Computed values

compound	theory	compression modulus [GPa]
6H-perovskite Ba3TmRu2O9	DFT-r2SCAN	135